First-principles data

Task: estimate the r2SCAN meta-GGA result for the (010) surface of Rh2ZnB [Cmcm].
Answer: work function φ 4.01 eV

Task: estimate the DFT (PBEsol) result for the (010) Hg<sub>8</sub>Cd<sub>7</sub>PdO<sub>16</sub> surface [C2/m].
Answer: work function φ 4.04 eV